Computed values

crystal; case; method; R(Si-Sb) in the transition-state geometry, new bond [Å]; R(H-Si) in the transition-state geometry, new bond [Å]; d(Si–H) at the TS (bond cleaved) [Å]; lower bound on the imaginary frequency of the transition state [1/cm]
bare Si(001)-2×1 surface; "reaction SiH3CH3(g) → SiH2CH3* + H* (dissociative adsorption; SiH2CH3 goes to the Sb atom and H to the Si atom) at the two atoms of one dimer (bare Si and bare Sb), periodic surface cell, 2.36 nm²"; r2SCAN+rVV10; 2.98; 1.54; 1.97; 216